Calculated properties

According to r²SCAN + Boltzmann transport, Re3N (P-6m2) (remark: this method missed its lab check) has an electron-phonon resistivity at 295 K along [100] of 16.7 micro-ohm cm, a c-axis phonon-limited resistivity at 295 K of 10.8 micro-ohm cm and an orientationally averaged phonon-limited resistivity at 295 K of 14.1 micro-ohm cm.
According to r²SCAN with spin–orbit coupling + Boltzmann transport with a constant relaxation time, La2Al2I (P6_3/mmc) (geometry optimized at the r²SCAN level) (remark: the same calculation in r2SCAN missed its lab check on Hall coefficients for a constant mean free path; without dispersion, so weakly bound layers or chains may lie too far apart; the mean Hall coefficient's sign depends on the scattering that is assumed; so anisotropic that a polycrystal's value can lie far from the mean) has a low-field ordinary Hall constant at 295 K for a field applied along the a direction (positive if hole-like) of 0.286 ×10⁻¹⁰ m³/C, a low-field ordinary RH (295 K, H ∥ c) of -3.24 ×10⁻¹⁰ m³/C and a 295 K ordinary Hall coeff. (low field, avg. over directions, − for electrons, + for holes) of -0.890 ×10⁻¹⁰ m³/C.
According to DFT-HSE06, a Li_{Zn}-Si_{Ga} pair in InGaZnO4 (indium gallium zinc oxide) (P2/m) (Ga and Zn ordered in rows, charge +1, spin 1/2, about C1 symmetry, nucleus: Ga with 5 O at 1.87 to 2.08 Å, 1.92 Å from the atom with the most spin) (remark: the isotropic part lacks core polarization) has a principal value of A(⁶⁹Ga) closest to zero of -80.3 MHz, a middle principal value of A(⁶⁹Ga) by magnitude of -82.0 MHz and a principal value of A(⁶⁹Ga) with the greatest magnitude of -84.3 MHz.
At the RPBE level, FeB-type HfSi (Pnma) (remark: not checked against measurements) shows a square of the intraband plasma energy along the a axis of 7.80 eV², a bb component of the squared intraband plasma frequency, (ħω_p,bb)² of 8.61 eV² and a (ħω_p,c)² of 7.62 eV².
At the r²SCAN on HSE06 geometries level, the Va_{Ga} defect in beta-gallium sesquioxide (charge 0, spin 1/2, on the Ga site with 4 O at a mean 1.84 Å, about C1 symmetry, nucleus: Ga with 5 O at 1.87 to 2.08 Å, part of the defect, 3.19 Å from the atom with the most spin) (remark: this charge is never the stable one; the isotropic part lacks core polarization; in a test radical the isotropic part was over 25% off the all-electron value) shows a Fermi contact term for ⁶⁹Ga of -5.40 MHz and a ⁶⁹Ga anisotropic hyperfine parameter b (A∥ = a + 2b) of 0.34 MHz.
At the ωB97X-D3(BJ) level, MoO2Cl2 + SiH2I2 → MoO2ClI + SiH2ClI (gas-phase ligand exchange) shows a ΔS‡(298 K, 1 bar) relative to separated reactants on the singlet surface of -179.6 J/(mol K) and a change in zero-point energy on going from the free reactants to the singlet transition state of 2.9 kJ/mol.
At the ωB97X-D3(BJ) level, the transition state for HfI4 + SiF(OH)(OSiH3)2 → Hf(OSiF(OSiH3)2)I3 + HI in the gas phase (singlet path; second reactant: a molecular model of a silanol beside a fluoride; surface modeled: silica) (remark: another of the model's groups binds in the highest saddle, which may lie too low) shows a breaking hafnium–iodine bond distance of 3.01 angstrom, a bond order (Mayer) of the Hf–I bond undergoing cleavage of 0.54, a breaking hydrogen–oxygen bond distance of 1.46 angstrom, a bond order (Mayer) of the H–O bond undergoing cleavage of 0.18, a distance between the Hf and O atoms of the bond being made of 2.12 angstrom and a Mayer bond order of the incipient Hf···O bond of 0.65.
According to r²SCAN+rVV10, the reaction O-H* + HfCpCl3 → O-HfCl3* + CpH (HfCpCl3 = trichloro(cyclopentadienyl)hafnium) on Cu2O(100) with 5.6 bridging OH/nm² (model of native copper oxide) (1.43 nm² of surface per supercell) has a Bader charge of the reacting O atom at the transition state of -1.22 e, a Bader charge of the reacting H atom at the transition state of 0.42 e and a Bader charge of the reacting Hf atom at the transition state of 2.50 e.
According to r²SCAN+rVV10, Mg/Hf co-substituted wurtzite GaN with cation-site fractions of 16.7% Mg and 16.7% Hf (cell and ions relaxed to zero stress, single Ga32Mg8Hf8N48 SQS cell) (remark: not checked against measurements) has a stiffened longitudinal acoustic velocity along c of 6.56 km/s.
According to transition-state theory on r²SCAN-D4//PBE0-D3(BJ), the gas-phase reaction BH2(OiPr) → BH3 + Me2CO (remark: not checked against measurements; the saddle lies below the separated products) has a base-10 logarithm of the high-pressure limiting rate constant (in s⁻¹) at 200 °C of -5.2, a base-10 logarithm of the high-pressure limiting rate constant (in s⁻¹) at 300 °C of -1.8 and a base-10 logarithm of the high-pressure limiting rate constant (in s⁻¹) at 400 °C of 0.6.
According to DFT (LDA), tetragonal HfO2 (P42/nmc) (in-plane cell vectors of the polar phase's (101) plane scaled by +2% biaxial strain, own orientation of lowest energy) (remark: the same calculation in r2SCAN+rVV10 missed its lab check; the tetragonal cell is distorted, and is tetragonal only on average) has an energy relative to the polar orthorhombic Pca2_1 film of 49.9 meV per formula unit.
According to optB88-vdW//rev-vdW-DF2, SiF2N(CH3)2 adsorbed on Co/Si-terminated CoSi(100) (remark: the same calculation in rev-vdW-DF2 missed its lab check) has a ΔEf (references: CH4(g), NH3(g), SiH4(g), HF(g), H2(g)) of -3.23 eV.